Calculated properties

crystal; symmetry; case; theory; remark; result
MoP; #187; sodium substituting for molybdenum, rich limits set by the pure elements or spontaneous vacancies, ignoring other compounds; r²SCAN; not checked against measurements; "heat of solution of bulk sodium at the Mo-rich limit 2.46 eV; heat of solution of bulk sodium at the P-rich limit 1.05 eV"
free-standing Hf0.5Zr0.5O2 slab (parent phase: tetragonal P42/nmc, orientation: (110), cation layers: 2); -; indexed on a 3.6 × 3.6 × 5.2 Å cell, Hf and Zr in alternate planes, in-plane lattice relaxed, with areas as cut, bare; one-shot HSE06 on r2SCAN+rVV10 orbitals and geometries; "not checked against measurements; the film left that phase as it relaxed, and what it became depends on the search"; "surface excess energy per unit area relative to the parent crystal, averaged over both sides 0.570 J/m2; ΔE vs. bulk monoclinic (P21/c) 592.6 meV per cation"
RhSi; #62; iridium substituting for rhodium, rich limits set by the pure elements or spontaneous vacancies, ignoring other compounds; r²SCAN; not checked against measurements; "heat of solution of bulk iridium at the Rh-rich limit 0.16 eV; heat of solution of bulk iridium at the Si-rich limit -1.53 eV"
Mg at the Ir(111)/TiN(111) coincidence interface with Ti-terminated TiN; -; substituting on the most open Ir site, one solute atom per 1.02 nm², matched at 16:13 surface cells, rotated by 13.9°, TiN strained by 0.8% and 0.8%; r²SCAN; "not checked against measurements; an idealized interface, with no sites tried inside the TiN"; E_seg vs. substitutional solute in bulk Ir (E_seg < 0: segregation favored) 0.87 eV
step in which adsorbed Al(CH3)2 and adsorbed RuCl2(CO)3 react to give adsorbed Al(CH3)2Cl and adsorbed RuCl(CO)3 on Al/Ru-terminated RuAl(110); -; -; r2SCAN+rVV10//rev-vdW-DF2; "the same calculation in rev-vdW-DF2 missed its lab check; the saddle is only one stage's, and another may be higher; the barrier may be too low, as DFT didn't follow the whole path; the barrier may be far too high, as the path may not begin at the reactant's lowest pose; DFT didn't follow the whole path; the slab's lower magnetic state isn't used"; transition-state energy relative to the separately adsorbed reactants 2.51 eV
gas-phase dissociative electron attachment e⁻ + CrO2Et2 → Cr(O)Et2⁻ + O; -; -; ωB97M-V//ωB97X-D3(BJ); "not checked against measurements; unsure, as CCSD(T) disagrees; the double hybrid and the other functionals disagree"; thermochemical threshold at 0 K 3.16 eV
aqueous conversion of [In(C6H4O2)3]³⁻ (distorted octahedral, singlet, ligand bound by 6 phenolic O) to [In(C6H4O2)2(C6H5O2)(OH)]³⁻ (octahedral, singlet, ligand bound by 5 phenolic O, protonated at phenolic O); -; "balanced by liquid water; ligand, in any protonation state: catecholate"; r2SCAN-D4/SMD//B3LYP-D4 with no outer waters; not checked against measurements; standard ΔG at 25 °C 27.0 kJ/mol
rutile TiO2; P42/mnm; Co on Ti's site, charge +2, spin 3/2, about Cs symmetry, nucleus: O with 3 Ti at 1.94 to 1.97 Å, 3.31 Å from the atom with the most spin, mean of 2 alike; PBEsol on HSE06 geometries; a lower, rearranged state exists; "isotropic part of the ¹⁷O hyperfine tensor -0.79 MHz; anisotropic part b of the ¹⁷O hyperfine interaction (A∥ = a_iso + 2b) -1.57 MHz; ¹⁷O NQCC 0.87 MHz; Voronoi atomic spin population ρ 0.029 electrons"
ZrSi2; Cmcm; interstitial Ge; PBEsol on r2SCAN geometries; "not checked against measurements; it pushes an atom of Si off its site"; heat of solution of Ge from bulk germanium 3.13 eV
antipolar Pbca phase of HfO2 with La and Nb substituted on 6.25% and 6.25% of the cation sites, respectively; -; clamped to the polar phase's (001) plane at +2% biaxial strain, in its own lowest orientation, one quasi-random Hf28La2Nb2O64 cell; r²SCAN; not checked against measurements; energy relative to the polar orthorhombic Pca2_1 film -9.0 meV per formula unit
monoclinic ZrO2; #14; yttrium substituting for zirconium complexed with yttrium substituting for zirconium, charge 0, atom: O with 1 O at 1.49 Å, 2 Zr at 2.24 to 2.26 Å and 1 Y at 2.34 Å, 2.3 Å from the defect; r²SCAN; -; "net Bader charge on O in the ground state -0.75 e; O Bader charge variation ΔQ with respect to the perfect lattice 0.55 e"
surface reaction W(CH3)2(CH)_ads → W(CH3)(CH)_ads + CH3_ads over W(110); -; -; harmonic transition-state theory on RPBE//rev-vdW-DF2; an earlier saddle may be higher; "log10(k1/s⁻¹), forward step, T = 200 °C 6.3; log10(k1/s⁻¹), forward step, T = 300 °C 7.4; log10(k1/s⁻¹), forward step, T = 400 °C 8.2; log10 of the site-normalized backward rate constant in s⁻¹ at unit coverages, 300 °C 7.6"